DFT results

| Compound | Space group | Case | Theory | R(589 nm) [%] | Refractive index at 589 nm | 589 nm extinction coefficient | Refractive index at 193 nm | 193 nm extinction coefficient |
|---|---|---|---|---|---|---|---|---|
| TiNi$_4$Al$_5$ | #123 | +1% biaxial strain in the (001) plane | GGA-PBEsol | 49.12 | 2.395 | 2.702 | 1.615 | 2.320 |